## CaAu₃In₃ (Pmmn, no. 59)
r2SCAN meta-GGA results
reflectivity at 450 nm: 64 %
reflectivity at 550 nm: 59 %
reflectivity at 633 nm: 70 %
reflectivity at 650 nm: 72 %

## C₃₈H₃₀Cl₂O₂P₂Ru (P1̄, no. 2)
r²SCAN+rVV10 results
n(P 3p) per atom summed over filled states: 2.6
occupied P 3p band center relative to the valence band maximum: -4.54 eV
n(O 2p) per atom summed over filled states: 4.4
occupied O 2p band center relative to the valence band maximum: -7.07 eV
n(Cl 3p) per atom summed over filled states: 5.5
occupied Cl 3p band center relative to the valence band maximum: -2.01 eV

## La₆Ni₆P₁₇ (I4̄3m, no. 217)
r2SCAN meta-GGA results
unscreened free-electron (Drude) plasma energy: 1.60 eV
position of the lowest plasmon resonance: 16.07 eV
solar absorptance αs (opaque): 56 %
daylight transmission at 10 nm thickness: 21 %
average imaginary part of the interband relative permittivity (800–2500 nm): 9.8

## CrSnF5 (Immm)
r²SCAN+U results
net spin moment: 0.0 μB per atom